DFT results

Formula  Space group  Theory  Static dielectric constant ε0
Nb2O3  R-3  r²SCAN  26.5
SrHgAs2O7  P-1  r²SCAN  10.9
SrNb4O11  P6322  r²SCAN  173.0
SrCu2GeSe4  Ama2  r²SCAN  12.2
SrAg2GeSe2S2  C2  r²SCAN  14.1
Sr4HfO6  R-3c  r²SCAN  18.6
CaInGaF6  P312  r²SCAN  12.6
Na2Cu5Si4O14  P-1  PBEsol+U  6.5
C2H6BaN8O4  C2/c  r2SCAN and r2SCAN+rVV10  5.8
Y2SnTe4  C2/m  r2SCAN and r2SCAN+rVV10  30.2
Sr2Sn3O8  C2/m  r²SCAN  8.8
Sr3GeSe4  Pmm2  r2SCAN and r2SCAN+rVV10  62.4